## tetragonal Cs$_2$BrCl in #123
PET-MAD-S 1.6 (machine-learned potential) results
formation energy: -2.19 eV per atom

## monoclinic Bi$_2$CuSn in #12, at a pressure of 0.5 GPa
PBEsol results
volume: 24.8 Å³ per atom

## TiSn2SiO8 in P3m1
PBEsol results
electron effective mass: 0.73 electron masses

## monoclinic Pd$_2$Ni$_2$SiGe$_3$ in #6, (001) biaxial strain, ε = +1%
PBEsol results
lattice constant a: 5.556 Å
lattice constant b: 3.510 Å
lattice constant c: 5.868 Å
density: 8.363 g/cm³
mean distance to the nearest neighbour: 2.368 Å
shortest distance from Pd to its first shell of neighbours: 2.446 Å

## trigonal SnGe$_2$Se$_3$ in #164, (0001)-plane biaxial strain: +1%, cell clamped out of plane
MACE-MPA-0 (machine-learned potential) results
energy relative to the unstrained cell: 1.798 meV/atom
mean in-plane stress, positive in tension: 1.167 GPa

## KLaZr2O6 in I-42m, +2.4% biaxial strain in the (001) plane, other dimensions held
r2SCAN+rVV10 results
calculated smallest direct gap: 3.931 eV

## trigonal Cu$_2$SSe in #156, at a pressure of 15 GPa
PBE results
density of states within about 0.4 eV of the Fermi level: 0.297 states/eV per atom

## monoclinic CuAsBr$_4$ in #12, at a pressure of 0.5 GPa
PBE+D3(BJ) results
lowest optical phonon at the zone centre (negative if imaginary): -39.53 cm⁻¹